Simulation summary

| compound | space group | functional | result |
|---|---|---|---|
| Sc5RhCu4 | P4/mmm | r2SCAN | plasma energy 4.81 eV; rms Fermi velocity ⟨v_F²⟩^(1/2) 4.91 ×10⁵ m/s; product of electrical resistivity ρ and carrier mean free path λ 10.9 ×10⁻¹⁶ Ω m²; smallest principal plasma frequency 4.29 eV; largest intraband plasma frequency 5.04 eV; figure of merit ρλ along the optimal transport axis 9.77 ×10⁻¹⁶ Ω m² |
| TiO | Pm | r²SCAN+U | plasma energy 0.65 eV; rms Fermi velocity ⟨v_F²⟩^(1/2) 1.56 ×10⁵ m/s; product of electrical resistivity ρ and carrier mean free path λ 190 ×10⁻¹⁶ Ω m²; smallest principal plasma frequency 0.59 eV; largest intraband plasma frequency 0.72 eV; figure of merit ρλ along the optimal transport axis 168 ×10⁻¹⁶ Ω m² |
| Ra2LaIrO6 | Fm-3m | r2SCAN | plasma energy 1.56 eV; rms Fermi velocity ⟨v_F²⟩^(1/2) 2.10 ×10⁵ m/s; product of electrical resistivity ρ and carrier mean free path λ 45.5 ×10⁻¹⁶ Ω m²; spin polarization P of the electric current -100 % |
| SrMg4Sn2 | P42/mnm | r2SCAN | plasma energy 2.87 eV; rms Fermi velocity ⟨v_F²⟩^(1/2) 4.56 ×10⁵ m/s; product of electrical resistivity ρ and carrier mean free path λ 30.1 ×10⁻¹⁶ Ω m²; smallest principal plasma frequency 2.55 eV; largest intraband plasma frequency 3.01 eV; figure of merit ρλ along the optimal transport axis 29.2 ×10⁻¹⁶ Ω m² |
| NiAuSn | Pnma | r2SCAN | plasma energy 4.84 eV; rms Fermi velocity ⟨v_F²⟩^(1/2) 6.01 ×10⁵ m/s; product of electrical resistivity ρ and carrier mean free path λ 13.3 ×10⁻¹⁶ Ω m²; smallest principal plasma frequency 4.07 eV; largest intraband plasma frequency 5.62 eV; figure of merit ρλ along the optimal transport axis 9.91 ×10⁻¹⁶ Ω m² |
| MoRhPt2 | Pmm2 | r2SCAN | plasma energy 6.45 eV; rms Fermi velocity ⟨v_F²⟩^(1/2) 5.84 ×10⁵ m/s; product of electrical resistivity ρ and carrier mean free path λ 7.27 ×10⁻¹⁶ Ω m²; smallest principal plasma frequency 4.73 eV; largest intraband plasma frequency 8.11 eV; figure of merit ρλ along the optimal transport axis 4.80 ×10⁻¹⁶ Ω m² |
| La3Sb2Se | Fddd | r²SCAN+rVV10 | plasma energy 3.14 eV; rms Fermi velocity ⟨v_F²⟩^(1/2) 6.04 ×10⁵ m/s; product of electrical resistivity ρ and carrier mean free path λ 31.0 ×10⁻¹⁶ Ω m²; smallest principal plasma frequency 2.92 eV; largest intraband plasma frequency 3.30 eV; figure of merit ρλ along the optimal transport axis 28.1 ×10⁻¹⁶ Ω m² |
| MgZr2Au2 | P4/mbm | r2SCAN | plasma energy 3.31 eV; rms Fermi velocity ⟨v_F²⟩^(1/2) 3.73 ×10⁵ m/s; product of electrical resistivity ρ and carrier mean free path λ 17.4 ×10⁻¹⁶ Ω m²; smallest principal plasma frequency 2.65 eV; largest intraband plasma frequency 4.34 eV; figure of merit ρλ along the optimal transport axis 10.6 ×10⁻¹⁶ Ω m² |
| La2Cu3InGe4 | P-4m2 | r2SCAN | plasma energy 2.76 eV; rms Fermi velocity ⟨v_F²⟩^(1/2) 5.81 ×10⁵ m/s; product of electrical resistivity ρ and carrier mean free path λ 43.5 ×10⁻¹⁶ Ω m²; smallest principal plasma frequency 1.41 eV; largest intraband plasma frequency 3.23 eV; figure of merit ρλ along the optimal transport axis 32.8 ×10⁻¹⁶ Ω m² |
| TiCuSi | P-62m | r2SCAN | plasma energy 1.18 eV; rms Fermi velocity ⟨v_F²⟩^(1/2) 1.86 ×10⁵ m/s; product of electrical resistivity ρ and carrier mean free path λ 69.6 ×10⁻¹⁶ Ω m²; smallest principal plasma frequency 1.15 eV; largest intraband plasma frequency 1.24 eV; figure of merit ρλ along the optimal transport axis 64.4 ×10⁻¹⁶ Ω m² |
| In15SnO24 | C2 | r2SCAN | plasma energy 2.34 eV; rms Fermi velocity ⟨v_F²⟩^(1/2) 9.24 ×10⁵ m/s; product of electrical resistivity ρ and carrier mean free path λ 82.9 ×10⁻¹⁶ Ω m²; smallest principal plasma frequency 2.34 eV; largest intraband plasma frequency 2.34 eV; figure of merit ρλ along the optimal transport axis 82.7 ×10⁻¹⁶ Ω m² |
| Y2Mg3Pt4 | P21/c | r2SCAN | plasma energy 3.29 eV; rms Fermi velocity ⟨v_F²⟩^(1/2) 4.66 ×10⁵ m/s; product of electrical resistivity ρ and carrier mean free path λ 22.5 ×10⁻¹⁶ Ω m²; smallest principal plasma frequency 3.07 eV; largest intraband plasma frequency 3.49 eV; figure of merit ρλ along the optimal transport axis 20.5 ×10⁻¹⁶ Ω m² |
| Pd3Be | Cmcm | r2SCAN | plasma energy 5.38 eV; rms Fermi velocity ⟨v_F²⟩^(1/2) 6.94 ×10⁵ m/s; product of electrical resistivity ρ and carrier mean free path λ 12.1 ×10⁻¹⁶ Ω m²; smallest principal plasma frequency 4.64 eV; largest intraband plasma frequency 6.25 eV; figure of merit ρλ along the optimal transport axis 9.42 ×10⁻¹⁶ Ω m² |
| CoAl4 | Cmmm | r2SCAN | plasma energy 4.68 eV; rms Fermi velocity ⟨v_F²⟩^(1/2) 7.83 ×10⁵ m/s; product of electrical resistivity ρ and carrier mean free path λ 18.5 ×10⁻¹⁶ Ω m²; smallest principal plasma frequency 3.62 eV; largest intraband plasma frequency 5.84 eV; figure of merit ρλ along the optimal transport axis 13.2 ×10⁻¹⁶ Ω m² |
| NiPtGe2 | P21/m | r2SCAN | plasma energy 4.57 eV; rms Fermi velocity ⟨v_F²⟩^(1/2) 5.61 ×10⁵ m/s; product of electrical resistivity ρ and carrier mean free path λ 14.4 ×10⁻¹⁶ Ω m²; smallest principal plasma frequency 4.13 eV; largest intraband plasma frequency 5.18 eV; figure of merit ρλ along the optimal transport axis 11.8 ×10⁻¹⁶ Ω m² |
| Mg6Sb2N | Fm-3m | r2SCAN | plasma energy 3.43 eV; rms Fermi velocity ⟨v_F²⟩^(1/2) 4.07 ×10⁵ m/s; product of electrical resistivity ρ and carrier mean free path λ 20.4 ×10⁻¹⁶ Ω m² |